DFT results

perovskite BaZrO3 with 4 Hf for Zr in 8 formula units, one quasi-random cell, stress-free, space group P2/m, pseudocubic axes a ≤ b ≤ c | GGA-PBEsol (remark: the same calculation in r2SCAN+rVV10 missed its lab check; its symmetry isn't settled) | soft-mode frequency (E ∥ a) 102 cm-1 | b-axis soft-mode frequency 98 cm-1 | soft phonon frequency for polarization along c 107 cm-1 | soft-mode fraction of the ionic dielectric constant along a 0.19 | relative contribution of the soft mode to the lattice dielectric constant along b 0.13 | Δε_soft/ε_ion along c 0.33
solid Re(C13H19)(CO)2 (C13H19 has SMILES C=CCCc1c(C)c(C)c(C)[c-]1C), molecular crystal, space group P21/c, 4 formula units per primitive cell | rev-vdW-DF2 (remark: this method missed its lab check on differences between like compounds; this functional's sublimation energies depend on the pseudopotentials) | magnitude of the static lattice energy (vibrations neglected) 120.2 kJ mol⁻¹ | molar enthalpy of sublimation at T = 298 K, taken as the electronic sublimation energy minus 2RT 115.3 kJ mol⁻¹ | E_coh (relative to isolated molecules at the in-crystal geometry) 122.7 kJ mol⁻¹ | monomer relaxation energy E(optimized) − E(crystal geometry) -2.4 kJ mol⁻¹
migration of Al atoms along the symmetric Σ7 [-111] tilt grain boundary on the (321) plane in fcc Rh | r²SCAN (remark: this method missed its lab check) | ΔE_sub of Al relative to the most stable Al state there 0.00 eV | energy of substitutional Al paired with an Rh-site vacancy, relative to the lowest-energy Al state there 0.92 eV | energy of the Al interstitial/interstitialcy relative to the lowest-energy Al configuration there 0.88 eV
Si0.5Ge0.5(100)-(2×1) with its dimer atoms each bearing one Cl, etch step H(g) → H (on the site's own Ge), with the surface's Ge-Si and Ge-Cl parted, and Si-Cl formed (the first reaction of H• near the Ge-Si back bond of (*Si)GeCl3; once the site has reacted with 2 Cl2), site with one Ge atom initially bonded to three Cl (2.17, 2.17, 2.17 Å) and one Si (2.52 Å), 1.22 nm² surface cell | RPBE//r2SCAN+rVV10 (remark: r2SCAN+rVV10 missed its lab check on barriers; another bond may react more easily; includes the strain of a crowded layer; one random arrangement of the alloy; semilocal DFT tends to lower or remove radicals' barriers; the path was followed in a higher electronic state) | intrinsic activation energy (relative to the adsorbed reactant) 0.34 eV | ETS relative to the separated reactants 0.43 eV | reverse reaction barrier 2.13 eV | largest cumulative energy rise between any state and a later one on the reaction pathway 0.43 eV
clean Ru(0001), band of the C-H stretch of CH3 bonded to N (the 2nd highest in wavenumber of 7 such; 2 modes per cell) at the reacting site after the step Ta(NMe2)5 → Ta(NMe2)4* + NMe2*, simulation cell of 1.0 nm² | GGA-PBEsol (remark: not checked against measurements; another conformer than in r2SCAN+rVV10; the product may have lower forms) | infrared intensity I⊥ (per cell, field perpendicular to the surface plane) 2.7 km/mol
O_i near the m-ZrO2(001)/a-SiO2 interface, 3.6 Å into the monoclinic ZrO2 from interface 1, bonded to 1 O + 3 Zr at charge +2, bonded to 3 Zr at charge -2 | HSE (remark: one site in one model; a metastable level; its depth differs with its charge; this method missed its lab check; includes rebonding) | configuration-coordinate difference ΔQ between the +2 and +1 charge states 9.6 amu^½ Å
GaSb (F-43m) with Sn on 3.12% of the Ga sites (5.5×10²⁰ cm⁻³), periodic array of neutral dopants, at the undoped r2SCAN+rVV10 lattice, no spin-orbit coupling | r²SCAN (remark: not checked against measurements) | EF − EC (rigid-band approximation, undoped host at the same electron concentration) 0.544 eV | Fermi-level DOS of the undoped crystal in the rigid-band approximation (RBA) at the same electron density n 3e+21 per eV per cm³
O interstitial near the o-Hf0.5Zr0.5O2(100)/a-SiO2 interface, located 1.3 Å inside the amorphous SiO2 layer from interface 1, coordinated by 1 O + 1 Si at charge 0 and by 1 Hf + 1 Si at charge -2 | HISS (remark: one site in one model; shallow levels aren't counted) | most stable charge state for EF at the valence band maximum of orthorhombic Hf0.5Zr0.5O2 0.00 e | favored charge state at EF = EC of orthorhombic Hf0.5Zr0.5O2 -2 e